First-principles data

| Compound | Space group | Theory | Remark | ΔH_mix relative to ScAlN₂ (P4/mmm) and ScGaN₂ (P4/mmm) [meV per atom] |
|---|---|---|---|---|
| Sc₃Al₂GaN₆ | C2/m | DFT (PBE) | doubtful: it includes the strain energy of another functional's geometry | -0.635 |